Calculated properties

With a calculation of effective masses (r2SCAN on HSE06's structure, without spin-orbit coupling), we obtain for γ-cuprous bromide a mean hole mass of 1.43 mₑ, a density-of-states mass of the electrons of 0.20 mₑ, an electron mass in the lightest direction of 0.21 mₑ, an electron mass in the heaviest direction of 0.21 mₑ, an electrons' distance to the next band at their edge of 5.00 eV and a density-of-states mass of the holes of 3.70 mₑ. In the lab, it shows a hole mass of 1.4 m_e (weighted average) and an electron mass of 0.25 m_e (cubic (Td), single crystal).
With r2SCAN, averaged at 300 K, we obtain for rutile-type zirconium dioxide (space group P4_2/mnm, tetragonal) a mean hole mass of 1.95 mₑ.
With r2SCAN+rVV10, averaged at 300 K, we obtain for aluminum monosulfide (AlS) (space group R3m, rhombohedral) a mean hole mass of 0.76 mₑ.
With r2SCAN, averaged at 300 K, we obtain for Ca3N2 (space group R-3c) a mean hole mass of 2.38 mₑ.
Calculations on cubic lutetium pyrogermanate with r2SCAN, averaged at 300 K yield a mean hole mass of 2.24 mₑ.
With r2SCAN+D4, averaged at 300 K, we obtain for YCuTe2 (yttrium copper telluride) (space group P2_1/m, monoclinic) a mean hole mass of 0.36 mₑ.
With a calculation of effective masses (r2SCAN on HSE06's structure, without spin-orbit coupling), we obtain for Mg2SiO4 (space group Cmc21) a mean hole mass of 2.09 mₑ, a density-of-states mass of the electrons of 0.39 mₑ, an electron mass in the lightest direction of 0.35 mₑ, an electron mass in the heaviest direction of 0.43 mₑ, an electrons' distance to the next band at their edge of 1.91 eV and a density-of-states mass of the holes of 5.82 mₑ.
Calculations on double perovskite Cs2AgAsCl6 with r2SCAN+rVV10, averaged at 300 K yield a mean hole mass of 0.42 mₑ.